First-principles data

With hybrid DFT (HSE06), we obtain for interstitial H in amorphous In-Ga-Sn-O with an In:Ga:Sn atomic ratio of 4:1:1 (realization no. 1 of the 155-atom cell, electron chemical potential at the CBM, atomic reference ½H2) (remark: a learned potential made the glass; the activation energy is too high, to judge by measurements) a lowest formation energy plus long-range migration barrier (charge +1) of -0.05 eV.
Calculations on the reaction Mo(cyclo[C(CHCH3)CHCHCHCHCH])(PhEt)* → Mo(PhEt)* + cyclo[C(CHCH3)CHCHCHCHCH]* on Mo(110) (PhEt: ethylbenzene) with rev-vdW-DF2 (remark: this method puts whole depositions too far uphill) yield a reaction energy (each species adsorbed separately) of -0.51 eV.
Calculations on Pd in place of one Ni atom 1.7 Å below the Ni/Si-terminated NiSi(111) surface (axes b < a < c) with rev-vdW-DF2 yield a height of Pd above the clean surface's top atoms of -1.63 Å, a displacement of Pd from the lattice site of 0.06 Å, a distance from Pd to the nearest Si of 2.36 Å, a distance from Pd to the nearest Ni of 2.68 Å, a Bader charge of Pd of -0.87 e and a largest displacement of a host atom of 0.18 Å.
With r2SCAN+rVV10, we obtain for single Rh atom on free-standing monolayer 1H-WS2 with a V_WS6 vacancy complex (one W and its six S neighbours missing) (remark: not checked against measurements; the empty opening is metastable; the atom falls into the opening, which then holds it; leaving the opening costs more) a barrier to pass through the sheet from where it lands of 0.00 eV.
With r2SCAN-D4//PBE0-D3(BJ), we obtain for the gas-phase reaction Sb(OEt)3 + NH3 → Sb(NH2)(OEt)2 + EtOH (remark: not checked against measurements) a reaction enthalpy at 298 K of 36.0 kJ/mol.
With rev-vdW-DF2, we obtain for the reaction Ru(acac)2* + O* → Ru(acac)* + CH3C(O)2CHC(CH3)O* on Ru(0001) (acac: acetylacetonate) (remark: this method puts whole depositions too far uphill) a reaction energy (each species adsorbed separately) of 1.38 eV.
With DFT (PBEsol), we obtain for an ordered alloy formed by replacing 1 out of every 8 Al atoms with Ge in AlN [#186] (wurtzite, charge-neutral Al7GeN8 supercell, space group P3m1, uniaxial tension along [0001], other stress components relaxed) a true tensile stress (at 14.2% tensile strain) of 30.5 GPa, a true tensile stress (at 14.6% tensile strain) of 30.7 GPa, a true tensile stress (at 15% tensile strain) of 30.6 GPa and a true tensile stress (at 15.6% tensile strain) of 29.9 GPa.
With HISS, we obtain for an Y_i center in Si-I (overall spin moment 1 μB when the defect charge is +2, 2 μB when it is +1) (remark: the spin is unsure; such barriers missed their lab check, and real ones can be far lower) a Marcus capture barrier (electron capture at charge +2) of 0.93 eV and a Marcus capture barrier (hole capture at charge +1) of 2.21 eV.
Calculations on the (Cu_i + N_O) complex in sapphire (Al2O3) (charge-state-specific ground-state geometry) with hybrid DFT (HSE06) (remark: the supercell may bias an open shell's anisotropy; not checked against measurements) yield a change in formation energy at a hydrostatic volume change of -1.5% (charge +2, Fermi level at the valence band top) of 322 meV, a change in formation energy at a hydrostatic volume change of +1.5% (charge +2, Fermi level at the valence band top) of -312 meV, a change in formation energy at -2% biaxial strain in the (001) plane (charge +2, Fermi level at the valence band top) of 460 meV, a change in formation energy at +2% biaxial strain in the (001) plane (charge +2, Fermi level at the valence band top) of 19 meV, a change in formation energy at -1% strain under uniaxial stress along [100] in the most favourable orientation (charge +2, Fermi level at the valence band top) of 73 meV and a change in formation energy at +1% strain under uniaxial stress along [100] in the most favourable orientation (charge +2, Fermi level at the valence band top) of -2 meV.
Calculations on the gas-phase dissociative ionization e⁻ + n-C3F7OCH3 → n-C3F7 + OCH3⁺ (rearranged) + 2 e⁻ (parent molecule: heptafluoropropyl methyl ether) with PBE0-D3(BJ)//ωB97X-D3(BJ) yield a thermochemical threshold energy at 0 K of 11.35 eV.
With HSE06 at r2SCAN's lattice, we obtain for the (N_O + N_O) complex in ZnGaInO4 [#10] (Ga and Zn ordered in rows, charge +1, Ci but nearly C2h symmetry, local vibrational mode: the 3rd highest of 3 found about its light atoms) (remark: its lab check passed, but had no case like this; the defect has a further local mode, which wasn't calculated) a harmonic wavenumber of 751 cm-1.
With optB88-vdW//rev-vdW-DF2, we obtain for the reaction Co(CH3C(CH2)CH3)Cl* → CoCl* + CH3C(CH2)CH3* on Al/Co-terminated CoAl(110) (remark: this method puts whole depositions too far uphill; the program warned about an electronic state) a reaction energy (each species adsorbed separately) of -0.18 eV.
Calculations on the gas-phase reaction SeH(NiPr2) → SeH2 + iPrN=CMe2 with PBE0-D3(BJ) (remark: not checked against measurements) yield a reaction enthalpy at 298 K of -3.8 kJ/mol and a reaction entropy at 298 K and 1 bar of 177 J/(mol K).
Calculations on atomic H adsorbed on Rh(111) precovered with 11.9 F per nm² (1.01 nm² cell) with rev-vdW-DF2 (remark: this method missed its lab check on clean surfaces) yield a formation energy (against H2(g)) of 0.16 eV and a change in adsorption energy from the clean surface (positive if weaker) of 0.68 eV.
Calculations on N on C's site next to interstitial H in C [Fd-3m] (charge 0) with DFT (r2SCAN) (remark: such values missed their lab check) yield an initial-state C 1s binding-energy shift from the perfect crystal (one atom 1.7 Å from the defect's centre, the lower in value of 2 sorts there) of -2.48 eV, an initial-state C 1s binding-energy shift from the perfect crystal (mean over 3 atoms 1.7 Å from the defect's centre, the higher in value of 2 sorts there) of 0.91 eV, an initial-state C 1s binding-energy shift from the perfect crystal (mean over 3 atoms 2.4 Å from the defect's centre) of -0.35 eV, an initial-state C 1s binding-energy shift from the perfect crystal (mean over 4 atoms 2.5 Å from the defect's centre) of 0.23 eV, an initial-state C 1s binding-energy shift from the perfect crystal (mean over 3 atoms 2.7 Å from the defect's centre) of -0.07 eV and an initial-state C 1s binding-energy shift from the perfect crystal (one atom 3.8 Å from the defect's centre) of -0.27 eV.
With DFT (r2SCAN), we obtain for an O atom (bonded to 1 In and 2 Ga; 2.83 Å from the defect) at an O vacancy holding one H (charge +1; as H on metal; the missing O was bonded to 1 In and 3 Ga; nearest metals Ga at 1.8 Å, In at 2.0 Å, Ga at 2.5 Å, Ga at 2.7 Å and Ga at 3.0 Å) in amorphous In-Ga-O with In:Ga = 1:1 (remark: such values missed their lab check; a learned potential made the glass) a quadrupole coupling C_Q of ¹⁷O of 2.88 MHz and a field-gradient asymmetry η of 0.76.